{"compound": "a-Si₃N₄ with an areal density of 4.3 per nm² for NH₂ and 4.3 per nm² for NH", "system": "inhibitor layer of 1,2-ethanedithiol (bound by ethanedithiol + NH2* → C2H5S2* + NH3), 1.16 nm² cell, 0.9 molecules per nm²", "method": "r2SCAN+rVV10", "remark": "one patch of a glass that a learned potential made; the slab has a lower form; this layer may not form", "mean d(S-Si) of the bonds to the surface [Å]": 2.19, "mean Bader charge summed over the atoms of a molecule's largest adsorbed fragment [e]": -0.73, "change in the cell's dipole moment from the uninhibited surface (positive if its positive end points outward) [e Å]": -0.26}